* Zr₂WSi₂ (P4/mbm, #127): DFT (r2SCAN) volume 17.0 A^3/atom
* Sr₂RhAl (R3m, #160): DFT (PBEsol) formation enthalpy -0.40 eV atom⁻¹
* C₃H₅N₉ (P-1, #2), biaxial ε∥ = -1%, (001) plane: rVV10 average electron effective mass 2.42 m0
* ScHfAu₄Si₂ (Amm2, #38), biaxial ε∥ = -2.4%, (001) plane: DFT (r2SCAN) volume 17.0 A^3/atom
* Nb₂GaC MAX phase, ε_[0001] = +0.5%, uniaxial: HISS+SOC N(E) within ~0.2 eV of EF 0.326 states/eV per atom, strain-induced change in total energy 0.213 meV per atom, σ_uniaxial (tensile > 0) 1.188 GPa
* V₄W (I4/m, #87): PET-OMat-S (machine-learned potential) C44 19.39 GPa, Poisson's ratio from the Hill-averaged bulk and shear moduli 0.426, polycrystalline P-wave velocity 4.968 km/s, aggregate shear-wave velocity VS 1.787 km/s, Debye characteristic temperature from elastic data 250.8 K
* SrCaIrPtSn₄ (Amm2, #38): HISS computed VBM–CBM gap 0.00 eV
* SnMoSe₃Te (Pm, #6): r²SCAN+rVV10 cell length a 6.648 Å, b-axis length 3.555 Å, unit cell dimension c 6.725 Å, volumetric mass density 6.422 g/cm3, average distance from each atom to its closest neighbor 2.611 Å, lattice angle β of the conventional cell 109.6 deg
* Sb2Te3 (R-3c): hybrid DFT (HSE06) computed VBM–CBM gap 0.00 eV; vs observed: Sb2Te3 (tetradymite, R-3m): band gap 0.3 eV (298 K)
* Mg₂TiO₄ (Imma, #74), external pressure of 8 GPa: DFT (r2SCAN) volume 10.2 A^3/atom
* Mo2Mn (I4/mmm), on the lattice of Nb2Mn: hybrid DFT (HSE06) computed VBM–CBM gap 0.00 eV
* Pb3S2Te (P-3m1): rSCAN volume 29.0 A^3/atom